Calculated properties

According to Boltzmann equation in r²SCAN+rVV10, CuGaGe₂P₄ in P4̄2m (temperature: 300) has a mean lattice thermal conductivity in r2SCAN with dispersion forces at 300 K of 59.9 W/(m K), a lattice thermal conductivity in its worst direction at 300 K by the Boltzmann equation in r2SCAN of 56.94 W/(m K), a ratio of the best direction's lattice thermal conductivity to the worst's at 300 K by the Boltzmann equation in r2SCAN of 1.08, a mean width of the phonons, as a share of their frequency, at 300 K by the Boltzmann equation in r2SCAN of 0.49 % and a share of the lattice thermal conductivity that is tunnelling between modes at 300 K by the Boltzmann equation in r2SCAN of 0.16 %.
At the Boltzmann equation in r²SCAN+rVV10 level, Zn3GeAs2Se2 in P-4m2 (temperature: 300) shows a mean lattice thermal conductivity in r2SCAN with dispersion forces at 300 K of 15.3 W/(m K), a lattice thermal conductivity in its worst direction at 300 K by the Boltzmann equation in r2SCAN of 11.94 W/(m K), a ratio of the best direction's lattice thermal conductivity to the worst's at 300 K by the Boltzmann equation in r2SCAN of 1.42, a mean width of the phonons, as a share of their frequency, at 300 K by the Boltzmann equation in r2SCAN of 0.93 % and a share of the lattice thermal conductivity that is tunnelling between modes at 300 K by the Boltzmann equation in r2SCAN of 0.80 %.
According to Boltzmann equation in r²SCAN+rVV10, BeMg₃Se₄ in I4̄2m (temperature: 300) has a mean lattice thermal conductivity in r2SCAN with dispersion forces at 300 K of 17.9 W/(m K), a lattice thermal conductivity in its worst direction at 300 K by the Boltzmann equation in r2SCAN of 16.52 W/(m K), a ratio of the best direction's lattice thermal conductivity to the worst's at 300 K by the Boltzmann equation in r2SCAN of 1.12, a mean width of the phonons, as a share of their frequency, at 300 K by the Boltzmann equation in r2SCAN of 0.71 % and a share of the lattice thermal conductivity that is tunnelling between modes at 300 K by the Boltzmann equation in r2SCAN of 0.61 %.
At the Boltzmann equation in r²SCAN+rVV10 level, AsGeIr in Pmn2₁ (temperature: 300) shows a mean lattice thermal conductivity in r2SCAN with dispersion forces at 300 K of 21.9 W/(m K), a lattice thermal conductivity in its worst direction at 300 K by the Boltzmann equation in r2SCAN of 20.56 W/(m K), a ratio of the best direction's lattice thermal conductivity to the worst's at 300 K by the Boltzmann equation in r2SCAN of 1.17, a mean width of the phonons, as a share of their frequency, at 300 K by the Boltzmann equation in r2SCAN of 0.49 % and a share of the lattice thermal conductivity that is tunnelling between modes at 300 K by the Boltzmann equation in r2SCAN of 0.31 %.